Calculated properties

compound & space group & case & theory & remark & result \\
\hline
fluorinated (111) facet of bixbyite-structured In$_{2}$O$_{3}$ carrying 3.4 bridging fluorine atoms per square nanometer, after taking up 2.3 HF per square nanometer & - & simulation cell with a 1.78 nm² cross-section parallel to the surface & r²SCAN+rVV10 & a rebuilt layer, which a real surface needn't reach; from a provisional projection & mean F-In ICOHP for added fluorine bonded to 1 In -4.89 eV; mean fluorine–indium bond order (ICOBI) for added fluorine bound to 1 In 0.49 \\
rutile TiO2 with 4 Sc for Ti and 2 O vacancies in 8 formula units & - & lowest arrangement found, stress-free, space group P1, the ideal rutile cell's axes a ≤ b, single domain at 0 K and fixed strain & GGA-PBEsol & the same calculation in r2SCAN+rVV10 missed its lab check; the rutile cell is probably only metastable; undoped rutile TiO2 comes out much too soft & average static dielectric constant 24.4; a-axis static dielectric constant 27.2; static relative permittivity along the b axis 23.9; static relative permittivity along the c axis 22.0 \\
tetragonal (P42/nmc) HfO2 with Cd on 9.38% of the cation sites and compensating vacancies on 4.69% of the O sites & - & stress-free, one quasi-random Hf29Cd3O61 cell & r²SCAN+rVV10 & the tetragonal cell is distorted, and is tetragonal only on average & mean BEC of Cd 2.53 e; mean BEC of Hf 5.17 e; mean BEC of O -2.58 e \\
Σ9 (221)[1-10] symmetric tilt grain boundary in L12 Al3Sc & - & - & RPBE & not checked against measurements & ideal work of separation 1.73 J/m2 \\
SiO$_{2}$(101) (α-cristobalite, single SiOH: 4.9 nm⁻²) & - & O atom (in C6H20HfN3O3Sn; bonded to H and Hf; one of 2 alike) of the adsorbed product of the step Hf-O-H* + Sn(NMe2)4 → Hf-O-Sn(NMe2)3* + HNMe2 (earlier: HfCl4 binds at O-H and loses Cl as HCl, then H2O replaces the grafted group's Cl with OH, releasing HCl (three times)), adsorbed at an areal density of 0.61/nm² & r²SCAN on r²SCAN+rVV10 geometries & the product may have lower forms & Bader effective charge of oxygen in the ground state -1.31 e; O Bader charge (core-hole state, incl. hole charge) -0.78 e; adsorbate Bader electron gain in the core-hole state (overstates charge transfer) 0.13 \\
corundum (Al$_{2}$O$_{3}$) & - & Au in an interstitial position, total magnetic moment 0 μB for q = +1 and 1 μB for q = 0, metastable configuration at q = 0 & HSE & one charge is never the lowest (negative U); it has rearranged away from the named sites & donor level (0/+1) above E$_{v}$ 7.23 eV; donor ionization energy (0/+1) 0.88 eV \\
In & I4/mmm & DFT-r2SCAN optimised crystal structure & r²SCAN + Boltzmann transport with a constant relaxation time & this method missed its lab check on Hall coefficients for a constant mean free path; the mean Hall coefficient's sign depends on the scattering that is assumed & normal Hall coefficient at 295 K (low field along a, negative for n-type conduction) -0.414 ×10⁻¹⁰ m³/C; initial slope dρ_H/dB of the ordinary Hall resistivity at 295 K for B ∥ c (negative if electron-like) 0.288 ×10⁻¹⁰ m³/C; ordinary R$_{H}$ at 295 K (low-field limit, directional average, negative if electron-like) -0.180 ×10⁻¹⁰ m³/C \\
gaseous Mo(OAc)2 & - & name: bis(acetato)molybdenum & ωB97X-D3(BJ) & - & Hirshfeld charge q(Mo) 0.55 e; Hirshfeld charge on each acetato ligand -0.27 e; net Hirshfeld spin population at the Mo site 3.69; Hirshfeld spin population on each acetato ligand 0.15 \\
gas-phase reaction cyclo[CH2CH2CH2CH2CHCH] → cyclo[CH2CH2CHCH2CHCH] + H & - & - & r²SCAN-D4//PBE0-D3(BJ) & not checked against measurements & 298 K enthalpy of reaction 386.8 kJ/mol \\
elementary step Si(CH3)(CHCH2)* → SiCH3* + CH2CH* on θ-CuAl2(001) with Al termination & - & - & harmonic transition-state theory on rev-vdW-DF2 & this method missed its lab check on barriers & 200 °C forward rate constant, log10(k/s⁻¹) 4.3; 300 °C forward rate constant, log10(k/s⁻¹) 5.9; 400 °C forward rate constant, log10(k/s⁻¹) 7.0; common logarithm of the rate constant of the back reaction in s⁻¹ per site, at 300 °C and unit coverages 3.8 \\
N_O-H complex near the a-Al$_{2}$O$_{3}$/a-InGaZnO$_{4}$ interface & - & distance from interface 2 into the amorphous InGaZnO$_{4}$: 2.7 Å & HISS & one site in one model; includes a wider rearrangement of the stack; not checked against measurements & binding energy with respect to atomic H (positive = exothermic binding), q = +1 → +1 2.88 eV; E$_{bind}$ of H (isolated-atom reference, positive = stable against loss of the atom), E$_{F}$ at the amorphous InGaZnO$_{4}$ CBM 3.01 eV \\
substitutional Sc on the Al site at the 180° domain wall lying in the (21$\bar{3}$0) plane of wurtzite AlN & - & IDB* wall with one kink per 2.5 unit cells, moving by kink propagation, q = 0, wall area per defect 82 Å² & LDA on r²SCAN+rVV10 geometries & not checked against measurements & defect-to-DW binding energy (positive means attraction) 0.090 eV; magnitude of the defect energy difference between the two domains 0.000 eV \\
tetragonal perovskite BaO$_{3}$Ti & - & N in an interstitial position, each chemical potential set to the energy per atom of the pure element & HSE & the perfect host is probably unstable at 0 K; a lower state may be missing; not checked against measurements & defect formation energy at mid-gap 4.22 eV; ground-state defect charge for E$_{F}$ − E$_{V}$ = E$_{g}$/2 2 e; ΔE$_{f}$(q = +3) with the Fermi energy at the VBM -0.45 eV; ΔE$_{f}$(q = +2) with the Fermi energy at the VBM 0.85 eV; ΔE$_{f}$(q = 0) with the Fermi energy at the VBM 4.67 eV; ΔE$_{f}$(q = -1) with the Fermi energy at the VBM 7.08 eV \\
MoSi$_{2}$ & I4/mmm & unsupported 0.68-nm-thick nanosheet with (110) faces, made, 3-atomic-layer slab, ordered N adsorption on the top side at a coverage of 5.6 × 10¹⁴ atoms/cm² & PBEsol on rescaled r²SCAN geometries & this method missed its lab check on elements' work functions & (Φ$_{top}$ + Φ$_{bottom}$)/2 4.69 eV \\
P replacing Al at the coincidence interface between Al$_{3}$Sc(111) and Ti(0001) & - & solute coverage 1 atom per 0.87 nm², 1:4 coincidence cell, 0° rotation, Ti strained -1.6% and -1.6% & r²SCAN & this method missed its lab check; an idealized interface, with no sites tried inside the Ti; a lower structure may exist; a lower, rearranged form isn't counted; the conductor would break within itself first & Δ(2γ_int) per solute atom in the Rice-Wang model, solute on the Al$_{3}$Sc fracture surface (negative = embrittling) -0.24 eV; W$_{sep}$(segregated) − W$_{sep}$(clean) per unit area, solute on the Al$_{3}$Sc fracture surface -0.04 J/m2 \\
Cr(001)/P4mm-PbTiO$_{3}$(001)/Cr(001) junction in short circuit & - & 17 cation planes thick, ending in TiO2, bcc Cr strained to fit the film, abrupt single-domain model, planes counted from the interface that the polarization points away from & r²SCAN+rVV10 & not checked against measurements & out-of-plane polar off-centering of cations relative to anions in cation plane 7 0.30 Å; out-of-plane polar off-centering of cations relative to anions in cation plane 8 0.40 Å; out-of-plane polar off-centering of cations relative to anions in cation plane 9 0.30 Å; out-of-plane polar off-centering of cations relative to anions in cation plane 10 0.39 Å; out-of-plane polar off-centering of cations relative to anions in cation plane 11 0.30 Å; out-of-plane polar off-centering of cations relative to anions in cation plane 12 0.39 Å \\
amorphous In-Ga mixed oxide with a molar In-to-Ga ratio of 1:5 & - & O atom (bonded to 1 In and 2 Ga; 2.39 Å from the defect) at interstitial H (charge -1; as a hydroxyl; nearest metals Ga at 2.4 Å, Ga at 2.4 Å, In at 2.5 Å, In at 2.6 Å and Ga at 3.0 Å) & r²SCAN & such values missed their lab check; a learned potential made the glass; metals trap two of the electrons, and in HSE06 such forms are almost never as stable as charge +1 & ¹⁷O NMR quadrupolar coupling parameter C_Q 6.44 MHz; quadrupolar asymmetry parameter η$_{Q}$ 0.08 \\
otherwise bare Si(001)-(2×1) & - & reaction Br* + H* → HBr(g) (recombinative desorption) at the two atoms of one dimer (Ge-Br and Ge-H), cell cross-section 2.36 nm² parallel to the surface & HSE06-D3(BJ)//r²SCAN+rVV10 & r2SCAN+rVV10 missed its lab check on barriers; no saddle was found & activation energy 2.17 eV \\
the reaction SiI2* → SiI* + I* on Si-terminated C49-TiSi2(021) (axes a < c < b) & - & - & optB88-vdW//rev-vdW-DF2 & not checked against measurements; an adsorbate has partly split & reaction energy E$_{rxn}$, non-interacting separate adsorbates -0.79 eV \\
bare Cu(111) surface & - & reaction RuCpEt(CO)2 → Ru(C5H5)(CO)2* + Et* (RuCpEt(CO)2 = dicarbonyl(cyclopentadienyl)(ethyl)ruthenium), surface cell area 0.88 nm², p = 10 Pa & transition-state theory on optB88-vdW//r²SCAN+rVV10 & r2SCAN+rVV10 missed its lab check on sticking probabilities; a lower path may exist; the saddle may be that of another motion; with estimated vibrations & lg(r$_{net}$ / s⁻¹) per site, competing pathways excluded, T = 150 °C -4.0; lg(r$_{net}$ / s⁻¹) per site, competing pathways excluded, T = 250 °C -3.7; lg(r$_{net}$ / s⁻¹) per site, competing pathways excluded, T = 350 °C -4.7; lg(r$_{net}$ / s⁻¹) per site, competing pathways excluded, T = 450 °C -5.9 \\
amorphous Ga-Zn oxide (Ga:Zn = 2:1) & - & Zn atom (neighbours O at 1.90, 1.97, 1.98 and 2.01 Å; nearest metal Ga at 3.07 Å; 4.41 Å from the defect) at an O vacancy (charge +1; the missing O was bonded to 2 Ga and 1 Zn; nearest metals Ga at 1.6 Å, Zn at 2.0 Å, Ga at 2.5 Å, Zn at 2.9 Å and Ga at 3.1 Å) & LAK on r²SCAN geometries & a learned potential made the glass; this form is never the stable one in HSE06 & s-like net spin within the atom's PAW radius 0.003 electrons; p component of the local spin magnetization in the PAW sphere 0.002 electrons; d-projected spin population within the atomic PAW sphere 0.001 electrons \\
the reaction MoBr4* + Si* → MoBr3* + SiBr* on Si-terminated Mo3Si(110) & - & - & rev-vdW-DF2 & the saddle has no imaginary mode on a rigid slab; the barrier may be too low, as DFT didn't follow the whole path & Mo-Br separation at the saddle point for the dissociating bond 3.81 Å; d(Br–Si) at the transition state for the incipient bond 2.80 Å; net QTAIM charge on the adsorbate in the transition state -0.96 e; ΔZPE‡ (forward) -0.01 eV \\
bare W(110) surface & - & MoCl5 adsorbed on a full inhibitor layer of p-toluidine (bound by toluidine → C7H8N* + ½ H2; 2.0 per nm²), surface cell area 1.48 nm², p = 10 Pa & transition-state theory on optB88-vdW//r²SCAN+rVV10 & not checked against measurements; each molecule is taken to wait as the bound ion; the adsorbed precursor is ionized, so this holds only at about one per cell; with estimated vibrations & log10 of the fractional coverage of physisorbed or chemisorbed intact molecules in equilibrium with the gas at 400 °C, not counting reactions 0.0 \\
polar Pca2₁ phase of ZrO$_{2}$ with 12.5 cat.% Ce & - & (111) film, -2% epitaxial strain, one Zr$_{28}$Ce$_{4}$O$_{64}$ SQS supercell & r²SCAN & not checked against measurements & a-axis length 5.271 Å; b lattice parameter 5.095 Å; cell length c 5.137 Å \\
3C-SiC & F-43m & In on C's site & DD-RSH-CAM & this method missed its lab check & donor level (0/+1) above E$_{v}$ 1.76 eV; donor ionization energy (0/+1) 0.68 eV; acceptor ionization energy (-1/0) 2.19 eV; acceptor level (-1/0) below E$_{c}$ 0.25 eV \\
O interstitial in amorphous In-Ga-O (In:Ga = 1:1) & - & site hosting a peroxo group at defect charge 0, one O neighboring Ga at 1.90 Å and In at 2.18 and 2.53 Å, its partner In at 2.13 and 2.43 Å, Fermi level at the bottom of the conduction band, with respect to 1/2 O$_{2}$ & HSE & a learned potential made the glass; not checked against measurements, and a related check on crystals missed; a single hole may be bound too weakly; one site in one model & formation energy in charge state -1 0.41 eV \\
Ge–O bond cleavage in GeCl$_{2}$(OH)-OGeH$_{3}$ (a cluster model of GeO$_{2}$) by OH⁻ in aqueous solution & - & with 3 extra explicit water molecules and 1 M etchant, via an associative route & r²SCAN-D4/SMD//B3LYP-D4 & this method missed its lab check & Gibbs free energy barrier at 25 °C (largest rise from the reactants or any preceding minimum) 40.2 kJ/mol; log10 of the pseudo-first-order Eyring rate constant per bond in s⁻¹ at 25 °C and 1 mol/L etchant 5.7 \\
an isolated pair of neutral Nb and Ta atoms & - & lowest electronic state found & scalar-relativistic r²SCAN & - & ΔE from the lowest to the next-lowest electronic configuration found at R = 0.35 Å 0.01 eV; ΔE from the lowest to the next-lowest electronic configuration found at R = 0.4 Å 0.16 eV; ΔE from the lowest to the next-lowest electronic configuration found at R = 1.5 Å 0.52 eV; ΔE from the lowest to the next-lowest electronic configuration found at R = 1.6 Å 0.17 eV; ΔE from the lowest to the next-lowest electronic configuration found at R = 1.8 Å 0.17 eV; ΔE from the lowest to the next-lowest electronic configuration found at R = 2 Å 0.40 eV \\
Fe & Im$\bar{3}$m & (100) cleavage, fracture between adjacent planes of atoms initially 1.39 Å apart & GGA-PBEsol & - & maximum local magnetic moment at a rigid opening of 1.4 Å 2.78 μ_B; maximum local magnetic moment at a rigid opening of 1.9 Å 2.87 μ_B; maximum local magnetic moment at a rigid opening of 2.6 Å 2.89 μ_B; maximum local magnetic moment at a rigid opening of 3.6 Å 2.88 μ_B; maximum local magnetic moment at large rigid separation 2.87 μ_B \\
second intermediate in the aqueous cleavage of the Si-O bond of Si(OH)3-OSn(OH)3 (a cluster model of a silicate of Sn) by HF with H3O⁺ & - & 3 further explicit waters, etchant at 1 mol/L, its parts already together, associative path; at this point: adduct & B3LYP-D4/C-PCM & - & internuclear distance of the scissile Si–O bond to the leaving group 1.837 Å; length of the new Si-F bond 1.702 Å; ∠(new bond, bond to LG) 180 deg \\
free-standing (001) slab of polar orthorhombic (Pca21) HfO$_{2}$ with 6 cation layers & - & polar axis c, 1×2 cell, with 2 × (OH⁻ added on the positive face and H⁺ added on the negative face), doped with 1 La for Hf and 1 interstitial H per 52 Å² cell, dopants in the outermost cation layer at the polarization's positive face & r²SCAN+rVV10 & this method missed its lab check; includes a lasting rearrangement of the host & segregation energy relative to the film center (negative if favorable) -1.968 eV per La \\
gaseous BiH2 & - & name: bismuth dihydride & B2GP-PLYP-D3(BJ)//ωB97X-D3(BJ) & not checked against measurements & ionization energy without geometry relaxation 8.14 eV; vertical first electron affinity 1.18 eV; adiabatic EA 1.21 eV; anion VDE 1.20 eV \\